| Crystal | System | Functional | Remark | Result |
|---|---|---|---|---|
| reaction of RhCl(CO)₂ with CH₃SH to form Rh(CH₃S)(CO)₂ and HCl in the gas phase | - | PBE0-D3(BJ)//ωB97X-D3(BJ) | the same calculation in ωB97M-V missed its lab check on transition metals' reaction enthalpies | reaction enthalpy at 298 K 2.4 kJ/mol |
| gas-phase ligand-exchange reaction TiF₄ + Ga(CH₃)₃ → Ti(CH₃)F₃ + Ga(CH₃)₂F | - | PBE0-D3(BJ)//ωB97X-D3(BJ) | not checked against measurements | reaction enthalpy at 298 K 57.7 kJ/mol |
| gas-phase oxygen transfer Ir(acac)(cod) + N2O → IrO(acac)(cod) + N2 | acac: acetylacetonate, cod: 1,5-cyclooctadiene | r2SCAN-D4//ωB97X-D3(BJ) | the same calculation in ωB97M-V missed its lab check on transition metals' reaction enthalpies; strong spin-orbit coupling is left out | reaction enthalpy at 298 K -22.3 kJ/mol |
| bimolecular gas-phase abstraction step H + W(CH₃)₆ → W(CH₂)(CH₃)₅ + H₂ | - | ωB97M-V//ωB97X-D3(BJ) | this method missed its lab check on transition metals' reaction enthalpies; a species has a lower, rearranged form | reaction enthalpy at 298 K -25.8 kJ/mol; Gibbs energy of reaction at 100 °C and 1 bar -40.7 kJ/mol; Gibbs energy of reaction at 200 °C and 1 bar -44.6 kJ/mol; Gibbs energy of reaction at 300 °C and 1 bar -48.4 kJ/mol; Gibbs energy of reaction at 400 °C and 1 bar -52.3 kJ/mol |
| reaction of SiH₂I₂ with CH₃CH(CH₃)OH to form SiHI₂OCH(CH₃)₂ and H₂ in the gas phase | - | ωB97M-V//ωB97X-D3(BJ) | - | reaction enthalpy at 298 K -105.4 kJ/mol; Gibbs energy of reaction at 100 °C and 1 bar -81.0 kJ/mol; Gibbs energy of reaction at 200 °C and 1 bar -73.9 kJ/mol; Gibbs energy of reaction at 300 °C and 1 bar -66.9 kJ/mol; Gibbs energy of reaction at 400 °C and 1 bar -60.1 kJ/mol |
| the gas-phase protolysis Hf(CH3O)4 + N2H4 → Hf(NH2NH)(CH3O)3 + CH3OH | - | PW6B95-D3(BJ)//ωB97X-D3(BJ) | the same calculation in ωB97M-V missed its lab check on transition metals' reaction enthalpies | reaction enthalpy at 298 K 43.0 kJ/mol |
| the gas-phase protolysis SiH(CH3)3 + HBr → SiBr(CH3)3 + H2 | - | ωB97M-V//ωB97X-D3(BJ) | - | reaction enthalpy at 298 K -99.6 kJ/mol; Gibbs energy of reaction at 100 °C and 1 bar -89.9 kJ/mol; Gibbs energy of reaction at 200 °C and 1 bar -87.6 kJ/mol; Gibbs energy of reaction at 300 °C and 1 bar -85.7 kJ/mol; Gibbs energy of reaction at 400 °C and 1 bar -83.8 kJ/mol |
| reaction of HfI₄ with HBr to form HfBrI₃ and HI in the gas phase | - | ωB97M-V//ωB97X-D3(BJ) | this method missed its lab check on transition metals' reaction enthalpies | reaction enthalpy at 298 K -15.9 kJ/mol; Gibbs energy of reaction at 100 °C and 1 bar -21.2 kJ/mol; Gibbs energy of reaction at 200 °C and 1 bar -22.6 kJ/mol; Gibbs energy of reaction at 300 °C and 1 bar -24.1 kJ/mol; Gibbs energy of reaction at 400 °C and 1 bar -25.6 kJ/mol |
| Ga(CH₃)₃ + CF₃ → Ga(CH₂)(CH₃)₂ + CHF₃ (abstraction, gas phase) | - | PBE0-D3(BJ)//ωB97X-D3(BJ) | - | reaction enthalpy at 298 K -21.8 kJ/mol |
| the gas-phase oxidative addition Ru(C6H6) + CH4 → RuH(C6H6)(CH3) | - | ωB97M-V//ωB97X-D3(BJ) (ωB97X-V for some structures) | this method missed its lab check on transition metals' reaction enthalpies | reaction enthalpy at 298 K -67.8 kJ/mol; Gibbs energy of reaction at 100 °C and 1 bar -18.5 kJ/mol; Gibbs energy of reaction at 200 °C and 1 bar -5.0 kJ/mol; Gibbs energy of reaction at 300 °C and 1 bar 8.2 kJ/mol; Gibbs energy of reaction at 400 °C and 1 bar 21.3 kJ/mol |
| bimolecular oxidative-addition reaction between RuCl₂(CO)₂(g) and N₂H₄(g) producing Ru(NH₂)₂Cl₂(CO)₂(g) | - | r2SCAN-D4//ωB97X-D3(BJ) | the same calculation in ωB97M-V missed its lab check on transition metals' reaction enthalpies | reaction enthalpy at 298 K -109.1 kJ/mol |
| gas-phase abstraction Pt(CH3)2(cod) + F → Pt(cyclo[CH2CH2CHCHCH2CHCHCH])(CH3)2 + HF | cod: 1,5-cyclooctadiene | PW6B95-D3(BJ)//ωB97X-D3(BJ) | the same calculation in ωB97M-V missed its lab check on transition metals' reaction enthalpies | reaction enthalpy at 298 K -195.2 kJ/mol |
| gas-phase abstraction Ru(dmbd)(CO)3 + F → Ru(CH3C(CH2)C(CH2)CH2)(CO)3 + HF | dmbd: 2,3-dimethylbutadiene | PBE0-D3(BJ)//ωB97X-D3(BJ) | the same calculation in ωB97M-V missed its lab check on transition metals' reaction enthalpies | reaction enthalpy at 298 K -173.2 kJ/mol |
| reaction of B(CH₃)₃ with CH₃CH₂OH to form B(CH₃)₂(OCH₂CH₃) and CH₄ in the gas phase | - | CCSD(T)//ωB97X-D3(BJ) | - | reaction enthalpy at 298 K -145.3 kJ/mol |
| the gas-phase protolysis Al(C2H5)3 + HBr → Al(C2H5)2Br + C2H6 | - | PBE0-D3(BJ)//ωB97X-D3(BJ) | - | reaction enthalpy at 298 K -184.6 kJ/mol |
| the gas-phase protolysis GeH2Cl2 + H2 → GeH3Cl + HCl | - | r2SCAN-D4//ωB97X-D3(BJ) | - | reaction enthalpy at 298 K 62.7 kJ/mol |
| protolysis of cyclopentadienyl(nitrosyl)nickel by N₂H₄ in the gas phase, giving Ni(NH₂NH)(NO) and cyclopentadiene | - | PBE0-D3(BJ)//ωB97X-D3(BJ) | the same calculation in ωB97M-V missed its lab check on transition metals' reaction enthalpies; spin-contaminated | reaction enthalpy at 298 K 135.2 kJ/mol |
| gas-phase oxidative addition IrCp + CH3OH → IrH(CH3O)Cp | - | PW6B95-D3(BJ)//ωB97X-D3(BJ) | the same calculation in ωB97M-V missed its lab check on transition metals' reaction enthalpies; strong spin-orbit coupling is left out | reaction enthalpy at 298 K -269.6 kJ/mol |
| the gas-phase protolysis TiCl3F + HF → TiCl2F2 + HCl | - | PBE0-D3(BJ)//ωB97X-D3(BJ) | the same calculation in ωB97M-V missed its lab check on transition metals' reaction enthalpies | reaction enthalpy at 298 K -22.0 kJ/mol |
| the gas-phase protolysis W(OH)2Br3 + H2O → W(OH)3Br2 + HBr | - | CCSD(T)//ωB97X-D3(BJ) | the same calculation in ωB97M-V missed its lab check on transition metals' reaction enthalpies; strong spin-orbit coupling is left out | reaction enthalpy at 298 K 13.0 kJ/mol |
| gas-phase ligand-exchange reaction TaH₂(CH₃)Cl₂ + BH₃ → TaH₃Cl₂ + BH₂CH₃ | - | PBE0-D3(BJ)//ωB97X-D3(BJ) | not checked against measurements | reaction enthalpy at 298 K -18.6 kJ/mol |
| SiCl(CH₃)₃ + NH₂ → SiCl(CH₂)(CH₃)₂ + NH₃ (abstraction, gas phase) | - | PBE0-D3(BJ)//ωB97X-D3(BJ) | - | reaction enthalpy at 298 K -21.4 kJ/mol |
| reaction of Mo(NH₂)₂F₄ with NH₃ to form Mo(NH₂)₃F₃ and HF in the gas phase | - | CCSD(T)//ωB97X-D3(BJ) | the same calculation in ωB97M-V missed its lab check on transition metals' reaction enthalpies | reaction enthalpy at 298 K 16.8 kJ/mol |
| the gas-phase insertion SiH(CH3)3 + SiCl2 → CH3SiH(CH3)SiCl2CH3 | - | ωB97M-V//ωB97X-D3(BJ) | - | reaction enthalpy at 298 K -142.1 kJ/mol; Gibbs energy of reaction at 100 °C and 1 bar -83.6 kJ/mol; Gibbs energy of reaction at 200 °C and 1 bar -67.1 kJ/mol; Gibbs energy of reaction at 300 °C and 1 bar -50.7 kJ/mol; Gibbs energy of reaction at 400 °C and 1 bar -34.3 kJ/mol |